Calculated properties

| Formula | Case | Method | Remark | Mean initial-state O 1s binding-energy shift (of the 4 bonded to 2 Ga and 1 Zn, relative to the mean of all) [eV] | Mean initial-state O 1s binding-energy shift (of the 6 bonded to 1 Ga and 2 Zn, relative to the mean of all) [eV] | Mean initial-state O 1s binding-energy shift (of the 3 bonded to 1 Ga and 3 Zn, relative to the mean of all) [eV] | Mean initial-state O 1s binding-energy shift (of the 12 bonded to 2 In and 1 Ga, relative to the mean of all) [eV] | Mean initial-state O 1s binding-energy shift (of the 7 bonded to 2 In, 1 Ga and 1 Zn, relative to the mean of all) [eV] | Mean initial-state O 1s binding-energy shift (of the 3 bonded to 2 In and 1 Zn, relative to the mean of all) [eV] |
|---|---|---|---|---|---|---|---|---|---|
| amorphous phase of InGaZnO₄ (3 K/ps quench) | 96 O atoms, quenched structure 2, no defects | r2SCAN meta-GGA | not checked against measurements; a learned potential made the glass | -0.11 | -0.16 | 0.46 | -0.20 | -0.07 | -0.39 |